{"formula": "monoclinic zirconia", "sg": "P2_1/c, No. 14", "case": "La–Hf defect pair (LaZr–HfZr)", "xc": "HSE", "remark": "the host may rearrange around Hf_Zr–La_Zr(+1); the host may rearrange around La_Zr(+1)", "E_bind for (Hf_Zr-La_Zr)^{1+} from Hf_Zr^{0} + La_Zr^{1+} (positive means attraction) [eV]": 0.02}